{"formula": "Hf3Ir2Au3", "sg": "No. 189", "case": "neutral iridium vacancy, simulation box of 24 atoms", "xc": "DFT (PBEsol)", "N(E) within ~0.4 eV of EF [states/eV per atom]": 0.574}
{"formula": "WFePt2(100)", "sg": "No. 139", "case": "slab thickness = 7.5 Å", "xc": "vdW-DF-C09", "theoretical E_gap [eV]": 0.0}
{"formula": "PdZrMoSe6", "sg": "No. 8", "xc": "HSEsol", "theoretical E_gap [eV]": 0.0}
{"formula": "HfZrSn(100)", "sg": "No. 129", "case": "slab thickness = 6.1 Å", "xc": "PET-MAD-S 1.6 (machine-learned potential)", "E_surf [J m⁻²]": 1.9}
{"formula": "MnS6F2", "sg": "No. 12", "xc": "r2SCAN+D3(BJ)", "remark": "not the ground state", "atomic volume [Å³ per atom]": 19}
{"formula": "KSc2F7", "sg": "No. 65", "case": "substitutional titanium impurity at the scandium site, 25% Ti-doped", "xc": "DD-PBE0", "remark": "doubtful", "theoretical largest energy gap near the Fermi level [eV]": 6.657}
{"formula": "TaNbAgS4", "sg": "P3m1", "xc": "DFT (LDA)", "remark": "doubtful: it includes the strain energy of another functional's geometry", "formation energy per atom [eV per atom]": -1.1}
{"formula": "LaRu2SiAs", "sg": "No. 107", "case": "neutral arsenic vacancy, 25-atom supercell, elemental reference states", "xc": "r2SCAN+SOC", "remark": "doubtful: it includes the strain energy of another functional's geometry", "E_f [eV]": 4.7}